First-principles data

formula & symmetry & case & theory & remark & electron affinity [eV] & experiment \\
\hline
rock salt ZnO(001) surface & - & 6.4 Å film & PBEsol+D3(BJ) & - & 3.75 & ZnO (phase not stated): electron affinity = 4.1 eV (from conduction band level) \\
AgTlTe & Pnma & (010) surface, 7.4 Å film & HSE06@PBE & - & 3.63 & - \\
orthorhombic HfSiO₄(010) surface & Cmmm, #65 & 13.0 Å film & GGA-PBEsol & - & 5.72 & - \\
Zn6P3ICl2 & - & sheet & GGA-PBEsol & doubtful & 3.53 & - \\
rhombohedral HgCdSSe(112̄0) surface & R3m, #160 & 4.2 Å film & HSE03 & - & 3.87 & - \\
Si₃H & - & 2D sheet, with Cl for the outermost H & GGA-PBE & - & 4.77 & - \\
monoclinic In₂Ge₂O₇(110) surface & - & 10.5 Å film & PBE0@PBE & - & 5.07 & - \\
KYF4 & R-3m & (11-20) surface, 6.0 Å film & GGA-PBE & - & 1.97 & - \\
rutile SnO2 & P42/mnm & (110) surface, 6.8 Å film & LDA & - & 6.97 & SnO2 (P42/mnm): electron affinity = 4.8 eV \\
monoclinic PtSnS₂Se₂ & C2/m, #12 & 2D sheet, 1 layer & LDA & - & 4.94 & - \\
trigonal In₃AsSb₂(112̄0) surface & P3m1, #156 & 9.0 Å film & LDA & - & 4.03 & - \\
rhombohedral Ga₂In₃P₃As₂(112̄0) surface & R3m, #160 & 8.2 Å film & PBE+D3 & - & 3.93 & - \\